First-principles data

CsSnTe2 in P4/nmm / r²SCAN+rVV10 / volume per atom 37.2 Å³ per atom
CHf3KN4Sc in R3m, rhombohedral / r²SCAN / volume per atom 13.2 Å³ per atom
CoN32Si14Tc in P-1, triclinic / r²SCAN / volume per atom 7.5 Å³ per atom
Bi5La2NiS2SrY4 in R3m, rhombohedral / r²SCAN+rVV10 / volume per atom 28.8 Å³ per atom